Calculated properties

formula & case & functional & net Bader charge of the carbon atom in the ground state [e] & Bader charge on C in the core-hole state, including the charge of the hole [e] & Bader electrons gained by the adsorbate upon core-hole creation (overestimates the charge transfer) \\
\hline
α-Al$_2$O$_3$ (0001) (hydroxylated, bridging OH: 15.3 nm⁻²) & C atom (in a molecule with no bond to the surface; bonded to 3 H and C; one of 2 alike) of intact adsorbed 3-hexyne, 0.73 nm⁻² coverage & r2SCAN on r2SCAN+rVV10 geometries & 0.00 & -1.10 & 0.06 \\